Computed values

Compound  System  Theory  Remark  Result
initially bare RuAl(110), after adsorbing 8.0 N per nm²  reaction N(g) → N(surface), 1.00 nm² cell  r²SCAN+rVV10  this method missed its lab check; r2SCAN+rVV10's magnetism here may be an artefact; this coverage is unstable against its neighbours, or a lower structure was missed  mean differential reaction energy over the range from zero to this coverage -5.29 eV
Ru(0001) precovered with 1/4 ML O in hcp hollow sites (2×2) after adsorption of 23.8 F atoms per nm²  reaction HF(g) → F(surface) + 1/2 H2(g), 1.01 nm² slab cell  r²SCAN+rVV10  this method missed its lab check; a rebuilt layer, which a real surface needn't reach  mean differential reaction energy over the range from zero to this coverage 0.22 eV
monolayer MoS2 with 11.5 × 10¹⁴ cm⁻² of adsorbed oxygen  reaction 1/2 O2(g) → O(surface), 1.40 nm² slab cell  r²SCAN+rVV10  not checked against measurements; a rebuilt layer, which a real surface needn't reach  mean differential reaction energy over the range from zero to this coverage -1.23 eV; mean ΔE_rxn from 8.6 nm⁻² up to this coverage -1.32 eV
Si0.5Ge0.5(100)-(2×1), with one H on each dimer atom, after adsorbing 3.3 HCl per nm²  reaction HCl(g) → HCl(surface, split or whole), 1.23 nm² cell  HSE06//r²SCAN+rVV10  r2SCAN+rVV10 missed its lab check on metals; a rebuilt layer, which a real surface needn't reach; one random arrangement of the alloy  mean differential reaction energy over the range from zero to this coverage -0.61 eV; mean ΔE_rxn from 2.4 nm⁻² up to this coverage -0.46 eV